Calculated properties

[AM05] Si₄Ti₅ in P4₁2₁2, no. 92: D(E) averaged from about 0.4 eV below to about 0.4 eV above EF = 0.643 states/eV per atom
[HSE06] AgCu₅Sb₂Sn₂ in Pm, no. 6: D(E) averaged from about 0.4 eV below to about 0.4 eV above EF = 0.315 states/eV per atom, mixing energy relative to Ag₃SnSb and Cu₃SnSb in the P21/m structure = 17.68 meV/atom
[TM] Al₃CuNi₃Pt in P4mm, no. 99: D(E) averaged from about 0.4 eV below to about 0.4 eV above EF = 0.433 states/eV per atom
[LDA] RhSi₃Y₂ in P6₃/mmc, no. 194: D(E) averaged from about 0.4 eV below to about 0.4 eV above EF = 0.329 states/eV per atom
[PBEsol] Al₂CuIr in Fm3̄m, no. 225, neutral Al vacancy, supercell of 32 atoms: D(E) averaged from about 0.4 eV below to about 0.4 eV above EF = 0.359 states/eV per atom
[HSE06] N₅Ta₃W₂ in P6̄m2, no. 187, neutral Ta vacancy (site 1 of 2), supercell of 40 atoms: D(E) averaged from about 0.4 eV below to about 0.4 eV above EF = 0.231 states/eV per atom
[r²SCAN+rVV10] CoMoRu₅W in Amm2, no. 38, neutral W-on-Mo antisite, supercell of 32 atoms: D(E) averaged from about 0.4 eV below to about 0.4 eV above EF = 0.859 states/eV per atom
[MS1] SnSi6C4Ge3 in P1, In substituting for Si (site 1 of 6), 1 in 18: D(E) averaged from about 0.4 eV below to about 0.4 eV above EF = 0.093 states/eV per atom
[r2SCAN] BaIr₄La₈ in P1̄, no. 2: D(E) averaged from about 0.4 eV below to about 0.4 eV above EF = 0.885 states/eV per atom
[r2SCAN] OZr₂ in Pnnm, no. 58: D(E) averaged from about 0.4 eV below to about 0.4 eV above EF = 0.449 states/eV per atom, arithmetic mean of the Voigt and Reuss shear moduli = 102.8 GPa, Young's modulus (Voigt–Reuss–Hill average) = 255.4 GPa, Poisson's ratio (Hill) = 0.242, aggregate compressional wave velocity VP = 6.610 km/s, transverse acoustic velocity vT in polycrystalline form = 3.856 km/s
[r2SCAN] AlNTi₂ MAX phase, Sb-on-Ti substitution, 1 in every 16 substituted: D(E) averaged from about 0.4 eV below to about 0.4 eV above EF = 0.428 states/eV per atom
[LDA] Mg₆PtRh₂ in P3̄m1, no. 164, Cu-on-Rh substitution, 1 in every 8 substituted: D(E) averaged from about 0.4 eV below to about 0.4 eV above EF = 0.371 states/eV per atom
[HSE06] Au₅Ba₂Ge₃ in P4̄m2, no. 115, neutral Au vacancy (site 4 of 4), supercell of 30 atoms: D(E) averaged from about 0.4 eV below to about 0.4 eV above EF = 0.298 states/eV per atom
[WC] CuMgZr₄ in P4/mmm, no. 123, neutral Zr-on-Cu antisite, supercell of 24 atoms: D(E) averaged from about 0.4 eV below to about 0.4 eV above EF = 1.053 states/eV per atom
[PBEsol] Pt₂Te₃ in C2/m, no. 12, Zn-on-Pt substitution (next to 6 Te), 1 in every 12 substituted: D(E) averaged from about 0.4 eV below to about 0.4 eV above EF = 0.382 states/eV per atom
[BEEF-vdW] Ag₇Au₂InSn₂ in P3m1, no. 156, neutral N interstitial, supercell of 48 atoms: D(E) averaged from about 0.4 eV below to about 0.4 eV above EF = 0.290 states/eV per atom
[HISS] Cu3Au-type Pt₃Ti, Mo-on-Ti substitution, 1 in every 8 substituted: D(E) averaged from about 0.4 eV below to about 0.4 eV above EF = 0.258 states/eV per atom, spin polarisation of the electronic states near the Fermi level = 32.03 %, net magnetic moment of the simulation cell (spin only) = 3.161 μ_B, largest atomic spin magnetic moment = 2.136 μ_B
[r²SCAN-L] YScGa in Pnma: D(E) averaged from about 0.4 eV below to about 0.4 eV above EF = 0.974 states/eV per atom
[r²SCAN+D3(BJ)-ATM] Se₅SnTe₅Zr₄ in P3m1, no. 156, neutral Sn-on-Te antisite (site 4 of 5), supercell of 45 atoms: D(E) averaged from about 0.4 eV below to about 0.4 eV above EF = 0.305 states/eV per atom
[r2SCAN] C₅MoTa₂Zr₂ in C2/m, no. 12, P-on-C substitution (next to 6 Ta), 1 in every 15 substituted: D(E) averaged from about 0.4 eV below to about 0.4 eV above EF = 0.249 states/eV per atom
[r2SCAN] AsFeTa in Pnma, no. 62: D(E) averaged from about 0.4 eV below to about 0.4 eV above EF = 0.464 states/eV per atom
[vdW-DF3-opt1] Mo₁₅Ta in Pm3̄m, no. 221, neutral Mo vacancy (site 2 of 4), supercell of 32 atoms: D(E) averaged from about 0.4 eV below to about 0.4 eV above EF = 0.638 states/eV per atom
[r2SCAN] Ga₇Hf in Fm3̄m, no. 225, Si-on-Ga substitution (next to 12 Ga), 1 in every 28 substituted: D(E) averaged from about 0.4 eV below to about 0.4 eV above EF = 0.452 states/eV per atom
[LDA] NiGaSn in F-43m: D(E) averaged from about 0.4 eV below to about 0.4 eV above EF = 0.369 states/eV per atom
[r2SCAN] Ge₃LaTi in P6₃/mmc, no. 194, neutral B interstitial, supercell of 30 atoms: D(E) averaged from about 0.4 eV below to about 0.4 eV above EF = 0.377 states/eV per atom
[rVV10] VCr3 in P4/mmm: D(E) averaged from about 0.4 eV below to about 0.4 eV above EF = 0.637 states/eV per atom
[r²SCAN+D3(BJ)] Mo₂P₃ in P6̄m2, no. 187, Se-on-P substitution (6-fold site), 1 in every 21 substituted: D(E) averaged from about 0.4 eV below to about 0.4 eV above EF = 0.258 states/eV per atom
[r2SCAN] Al₁₆Pd₁₅Si in Fm3̄m, no. 225: D(E) averaged from about 0.4 eV below to about 0.4 eV above EF = 0.278 states/eV per atom
[HSE06] MoSi2-type Ti2Pd in I4/mmm, Y substituting for Ti, 1 in 18: D(E) averaged from about 0.4 eV below to about 0.4 eV above EF = 0.532 states/eV per atom
[r2SCAN] BaFO₂ in R3m, no. 160, S-on-O substitution (4-fold site), 1 in every 16 substituted: D(E) averaged from about 0.4 eV below to about 0.4 eV above EF = 0.638 states/eV per atom
[PBEsol] Ta3Nb2TiC6 in P1, neutral C vacancy (site 1 of 6), 24-atom cell (remark: doubtful: it relaxed to a cell whose proportions differ from the given one's by over 8%): D(E) averaged from about 0.4 eV below to about 0.4 eV above EF = 0.331 states/eV per atom
[HSE06] L10 VIr in P4/mmm, As substituting for Ir, 1 in 16: D(E) averaged from about 0.4 eV below to about 0.4 eV above EF = 0.603 states/eV per atom